In experiments on ZrCo (Pm-3m), the density is 7.7 g/cm³. With r2SCAN meta-GGA, we obtain for CsCl-type zirconium cobalt a density of 7.54 g/cm³, an energy above competing phases of -128 meV/atom, a cohesive energy of 5.53 eV/atom and a states at Fermi level of 0.52 per eV per atom.